DFT results

With r²SCAN, we obtain for cubic Kr (space group Im-3m, No. 229) (remark: doubtful: it includes the strain energy of another functional's geometry) an E − E$_{fcc}$ of 3.87 meV per atom.

With r2SCAN+D3(BJ), we obtain for Xe (space group Im-3m) an E − E$_{fcc}$ of 7.91 meV per atom.